First-principles data

the dissociation of adsorbed MoO2Cl2 into adsorbed MoO2Cl and Cl on O-precovered Mo(321) (10.8 O atoms per nm²) (simulation cell of 1.11 nm² in the surface plane) was studied in harmonic transition-state theory on r2SCAN+rVV10//rev-vdW-DF2 (remark: the same calculation in rev-vdW-DF2 missed its lab check on clean surfaces' barriers; the layer rearranges into a higher form than its reference, and a lower one may exist; an adsorbed state may be short-lived; may be too fast, as any rise to the separated fragments isn't counted; further bonds break past the saddle), where its log10(k_f/s⁻¹) at 200 °C equals 10.8, its log10(k_f/s⁻¹) at 300 °C equals 11.1 and its log10(k_f/s⁻¹) at 400 °C equals 11.4. the elementary step CO2* + * → CO* + O* on Ru(0001) was studied in harmonic transition-state theory on r2SCAN+rVV10//rev-vdW-DF2 (remark: the same calculation in rev-vdW-DF2 missed its lab check on barriers), where its log10(k_f/s⁻¹) at 200 °C equals 9.4, its log10(k_f/s⁻¹) at 300 °C equals 10.1, its log10(k_f/s⁻¹) at 400 °C equals 10.7, its log10 of the reverse rate constant in s⁻¹ at 300 °C, per site at unit coverages equals -3.3 and its log₁₀ of the surface reaction probability per collision from the gas phase at 300 °C equals -0.1.